Simulation summary

Compound & Case & Functional & Remark & Energetically favoured defect charge q throughout the energy gap of 4H-SiC [e] \\
\hline
Al_Si–H complex near the interface between SiO$_2$ and the polar faces of 4H-SiC & interface 1 (SiO$_2$ on the silicon face, (0001), of 4H-SiC), 3.2 Å into the 4H-SiC & HISS & one site in one model; shallow levels aren't counted & 0.00 \\